Ba6Se3TeS2 (space group C2/m), -3% (001) biaxial strain, out-of-plane dimension fixed by PBEsol -> lowest optical phonon at the zone centre (negative if imaginary) 45.29 cm⁻¹, mean electronic relative permittivity 5.754, long-wavelength refractive index (mean over directions) 2.399
CdSn3TeSSe2 (space group Amm2) by LDA -> volume 25.8 Å³/atom